DFT results

Ca2MnWO6 (space group R3) by r2SCAN+U → pressure derivative of the band gap -61.6 meV/GPa, calculated band gap volume deformation potential 7.22 eV, calculated dE_g^dir/d ln V 6.92 eV, logarithmic volume derivative of the magnetic moment 0.11, inverse volume compressibility 117 GPa
Ag5PS4Cl2 (space group Amm2) by r2SCAN meta-GGA → pressure derivative of the band gap 42.5 meV/GPa, calculated band gap volume deformation potential -2.05 eV, inverse volume compressibility 48.3 GPa
NiP4O12 (space group C2/c) by r2SCAN+U → pressure derivative of the band gap 59.3 meV/GPa, calculated band gap volume deformation potential -2.03 eV, logarithmic volume derivative of the magnetic moment 0.86, inverse volume compressibility 34.3 GPa
CuVS3 (space group Pnma) by r2SCAN meta-GGA → pressure derivative of the band gap 12.5 meV/GPa, calculated band gap volume deformation potential -0.61 eV, calculated dE_g^dir/d ln V 1.56 eV, inverse volume compressibility 48.6 GPa